1. CdZnMgO3 (space group Cm): DFT (PBE) formation energy referenced to the Cm phases of MgZn2O3 and MgCd2O3 6.983 meV per atom
2. Mg2ZnCd3O6 (space group Cm): DFT (PBE) (remark: doubtful: it includes the strain energy of another functional's geometry) formation energy referenced to the Cm phases of MgZn2O3 and MgCd2O3 -2.114 meV per atom